Simulation summary

La4SiAsS2 (P2/m) by r2SCAN+rVV10 => DOS at the Fermi level 0.27 per eV per atom
CaRhIr2Al4 (R-3m) by r2SCAN => DOS at the Fermi level 0.13 per eV per atom
Ba2NiIr (R3m) by r2SCAN+rVV10 => DOS at the Fermi level 0.36 per eV per atom
Sr5ZnGa4 (P4/mmm) by r2SCAN => DOS at the Fermi level 0.55 per eV per atom